{"formula": "Si(100)-(2×1) surface with every surface dimer terminated by one F per atom", "case": "etch step (*Si)SiF3 + Br(g) → *Si• + SiBrF3(g) (Br• breaking the last Si-Si back bond; once the site has reacted with 2 F2), 1.18 nm² supercell", "xc": "r²SCAN+rVV10", "interatomic Si-Br distance in the activated complex (bond made by the reaction) [Å]": 2.80, "Si-Si interatomic distance at the saddle point, a bond the reaction breaks [Å]": 2.38, "lower limit of the imaginary vibrational frequency at the transition state [cm^-1]": 178}